Simulation summary

Within r²SCAN+rVV10, BaSb2Te4 in Cmcm is found to have a single-crystal elastic constant C44 of 10.3 GPa, a single-crystal elastic constant C55 of 20.1 GPa and a single-crystal elastic constant C66 of 34.7 GPa.
WRb2Br2Cl4 in I4/mmm was studied in r²SCAN+U+rVV10, where its unsigned quadrupole coupling constant (QCC) of Cl equals 22.0 MHz and its highest Cl NQR frequency equals 11.4 MHz.